Calculated properties

ZnGa2GeN4 (Pmn21), temperature: 300 by r²SCAN -> phonon thermal conductivity κph in the direction where it is highest, from the Boltzmann equation with r2SCAN at 300 K 94.85 W/m-K, isotope-pure κph at T = 300 K, averaged over directions (BTE, r2SCAN) 100.25 W/m-K, four-phonon scattering rate of heat-carrying phonons normalized to their total rate at 300 K (Boltzmann equation, r2SCAN functional) 3.5 %, phonon mean-free-path at a normalised accumulated thermal conductivity of 0.5 at 300 K (Peierls–Boltzmann equation, r²SCAN) 594.9 nm, κph,a (300 K, r2SCAN BTE) 89.57 W/m-K, r2SCAN lattice thermal conductivity κL in the b direction at 300 K from the phonon Boltzmann equation 91.19 W/m-K
Al8SbAs7 (F-43m) by r²SCAN -> phonon thermal conductivity κph in the direction where it is highest, from the Boltzmann equation with r2SCAN at 300 K 57.05 W/m-K
Tm2MgSe4 (Fd-3m) by r²SCAN+rVV10 -> phonon thermal conductivity κph in the direction where it is highest, from the Boltzmann equation with r2SCAN at 300 K 5.44 W/m-K
Be1 O2 Zn1 (#33), temperature: 300 by r²SCAN -> phonon thermal conductivity κph in the direction where it is highest, from the Boltzmann equation with r2SCAN at 300 K 23.97 W/m-K, isotope-pure κph at T = 300 K, averaged over directions (BTE, r2SCAN) 24.07 W/m-K, four-phonon scattering rate of heat-carrying phonons normalized to their total rate at 300 K (Boltzmann equation, r2SCAN functional) 4.0 %, phonon mean-free-path at a normalised accumulated thermal conductivity of 0.5 at 300 K (Peierls–Boltzmann equation, r²SCAN) 199.4 nm, κph,a (300 K, r2SCAN BTE) 20.78 W/m-K, r2SCAN lattice thermal conductivity κL in the b direction at 300 K from the phonon Boltzmann equation 23.96 W/m-K
Be1 Cd1 P4 Si2 (#82) by r²SCAN -> phonon thermal conductivity κph in the direction where it is highest, from the Boltzmann equation with r2SCAN at 300 K 20.57 W/m-K
scheelite-type SrMoO4 (#88) by r²SCAN -> phonon thermal conductivity κph in the direction where it is highest, from the Boltzmann equation with r2SCAN at 300 K 3.88 W/m-K
zinc-blende ZnS (F-43m) by r²SCAN -> phonon thermal conductivity κph in the direction where it is highest, from the Boltzmann equation with r2SCAN at 300 K 36.06 W/m-K, lattice thermal conductivity enhancement on isotopic purification at 300 K (r2SCAN) 12.53 %
chalcopyrite CuGaTe2, temperature: 300 by r²SCAN -> phonon thermal conductivity κph in the direction where it is highest, from the Boltzmann equation with r2SCAN at 300 K 11.87 W/m-K, isotope-pure κph at T = 300 K, averaged over directions (BTE, r2SCAN) 12.09 W/m-K, four-phonon scattering rate of heat-carrying phonons normalized to their total rate at 300 K (Boltzmann equation, r2SCAN functional) 14.7 %, phonon mean-free-path at a normalised accumulated thermal conductivity of 0.5 at 300 K (Peierls–Boltzmann equation, r²SCAN) 178.5 nm, κph,a (300 K, r2SCAN BTE) 11.84 W/m-K, r2SCAN lattice thermal conductivity κL in the b direction at 300 K from the phonon Boltzmann equation 11.84 W/m-K; vs experiment: thermal conductivity = 0.064 W/(cm K), or 6.4 W/(m K) (chalcopyrite)
Mo1 O12 Sc6 (#148) by r²SCAN -> phonon thermal conductivity κph in the direction where it is highest, from the Boltzmann equation with r2SCAN at 300 K 5.77 W/m-K
H-LaBO3 (P21/m) by r²SCAN -> phonon thermal conductivity κph in the direction where it is highest, from the Boltzmann equation with r2SCAN at 300 K 3.16 W/m-K
Cd1 K2 O2 (#60) by r²SCAN -> phonon thermal conductivity κph in the direction where it is highest, from the Boltzmann equation with r2SCAN at 300 K 2.41 W/m-K
Ge1 O4 Ti1 (#65) by r²SCAN -> phonon thermal conductivity κph in the direction where it is highest, from the Boltzmann equation with r2SCAN at 300 K 27.53 W/m-K